crystal & system & method & result \\
\hline
gaseous InMe(tBu) & name: (tert-butyl)(methyl)indium & ωB97M-V//ωB97X-D3(BJ) & In 5p character of the vertically ionized orbital 39 %; C 2p character of the vertically ionized orbital 24 %; In 5s character of the vertically ionized orbital 22 %; H 1s character of the vertically ionized orbital 6 %; fraction of the vertically ionized orbital outside the occupied free-atom shells 6 %; root-mean-square radius of the orbital emptied on vertical ionisation 2.1 Å \\
gaseous InH2(PH3) & name: dihydrido(phosphine)indium & ωB97M-V//ωB97X-D3(BJ) & In 5p character of the vertically ionized orbital 54 %; In 5s character of the vertically ionized orbital 19 %; H 1s character of the vertically ionized orbital 16 %; fraction of the vertically ionized orbital outside the occupied free-atom shells 8 %; root-mean-square radius of the orbital emptied on vertical ionisation 2.0 Å \\
gaseous In(iPr)2 & name: diisopropylindium & ωB97M-V//ωB97X-D3(BJ) & In 5p character of the vertically ionized orbital 42 %; C 2p character of the vertically ionized orbital 24 %; In 5s character of the vertically ionized orbital 20 %; H 1s character of the vertically ionized orbital 5 %; fraction of the vertically ionized orbital outside the occupied free-atom shells 6 %; root-mean-square radius of the orbital emptied on vertical ionisation 2.2 Å \\
gaseous InMe(iBu) & name: isobutyl(methyl)indium & ωB97M-V//ωB97X-D3(BJ) & In 5p character of the vertically ionized orbital 43 %; In 5s character of the vertically ionized orbital 23 %; C 2p character of the vertically ionized orbital 21 %; fraction of the vertically ionized orbital outside the occupied free-atom shells 6 %; root-mean-square radius of the orbital emptied on vertical ionisation 2.0 Å \\